First-principles data

Task: estimate the GGA-PBEsol result for AlVW in P3m1.
Answer: softest optical mode frequency at q = 0 (negative if unstable) 177.4 cm^-1, ρ<sub>ph</sub>(300 K) in the ab plane 13.72 μΩ-cm, c-axis resistivity due to electron-phonon scattering at 300 K 20.67 μΩ-cm, EPC constant λ 0.204 and electronic mean free path ℓ at 300 K 11.77 nm

Q: What does r²SCAN+SOC give for tetragonal MgLaY in I4mm, no. 107?
A: The average DOS within approximately ±0.4 eV of the Fermi level is 1.149 states/eV per atom.

Task: estimate the CAM-B3LYP+SOC result for monoclinic K<sub>2</sub>InI<sub>5</sub> in C2, no. 5.
Answer: elastic Debye temperature θ<sub>D</sub> 78.83 K

Q: What does GAM give for monoclinic Mg<sub>3</sub>Zn<sub>3</sub>S<sub>2</sub>Te<sub>3</sub>Se in Cm, no. 8 (+1% [010] uniaxial strain)?
A: The ΔE vs. the undeformed cell is 0.422 meV per atom and the uniaxial stress σ (positive in tension) is 0.533 GPa.

Task: estimate the GGA-PBEsol result for hexagonal ordered Si<sub>0.5</sub>Sn<sub>0.5</sub> in P6<sub>3</sub>mc, no. 186 (remark: without LO-TO splitting).
Answer: maximum zone-center phonon frequency (no LO-TO splitting) 347 cm^-1

Task: estimate the GGA-PBEsol result for rhombohedral La<sub>2</sub>NiGa in R3m, no. 160.
Answer: bulk resistivity × MFP, directional mean 13.61 10⁻¹⁶ Ω m², resistivity–mean free path product in the basal plane 14.22 10⁻¹⁶ Ω m², ρλ figure of merit for c-axis transport 12.54 10⁻¹⁶ Ω m², Poisson's ratio ν<sub>H</sub> in the Hill approximation 0.202, longitudinal sound velocity v<sub>l</sub> (polycrystalline) 3.049 km/s and transverse acoustic velocity v<sub>T</sub> in polycrystalline form 1.863 km/s

Task: estimate the GAM result for orthorhombic TaZr<sub>2</sub>W<sub>2</sub>Mo in Amm2, no. 38.
Answer: average DOS within approximately ±0.2 eV of the Fermi level 1.075 states/eV per atom

Task: estimate the HSE result for LuInV2O8 in I-4 (remark: doubtful: it includes the strain energy of another functional's geometry).
Answer: energy relative to the composition-weighted average of LuVO<sub>4</sub> and InVO<sub>4</sub> in their I41/a forms 3.627 meV per atom